crystal, space group, system, functional, remark, energy of the lowest plasmon for the best-conducting or the mean polarisation [eV]
Na₃BaNiGe, "P4/nmm, tetragonal", -, "r2SCAN, for the best-conducting or the mean polarisation", -, 4.45
LiPbSb₂, "P3̄m1, trigonal", -, "r2SCAN, for the best-conducting or the mean polarisation", -, 4.87
PdSn₂, "Cmce, orthorhombic", -, "r2SCAN, for the best-conducting or the mean polarisation", -, 13.61
CaCo₂Ge₂, "I4/mmm, tetragonal", "wavelength: 633, thickness: 10", "PBEsol, for the best-conducting or the mean polarisation", -, 15.82
Ba2NbO4, I4/mmm, "wavelength: 633, thickness: 10", "PBEsol, for the best-conducting or the mean polarisation", -, 1.77
Y₃Pd, "Pnma, orthorhombic", -, "r2SCAN, for the best-conducting or the mean polarisation", above a zero of ε1 at 0.33 eV that is too damped to count, 12.13
TiTa₂S₆, "P3̄1m, trigonal", -, "r2SCAN, for the best-conducting or the mean polarisation", -, 21.28
Y2ThSe4, Cmmm, -, "r2SCAN+rVV10, for the best-conducting or the mean polarisation", -, 1.76
LiInI, "P1̄, triclinic", "wavelength: 570, thickness: 10", "r2SCAN+rVV10, for the best-conducting or the mean polarisation", -, 3.72
CaCu₃Zn₂, "P6/mmm, hexagonal", "wavelength: 800, thickness: 10", "PBEsol, for the best-conducting or the mean polarisation", above a zero of ε1 at 7.91 eV that is too damped to count, 11.37
Nb2MoSn, P42/mmc, -, "r2SCAN, for the best-conducting or the mean polarisation", -, 20.27
LiSrIn₄, "Cmcm, orthorhombic", -, "r2SCAN, for the best-conducting or the mean polarisation", -, 11.20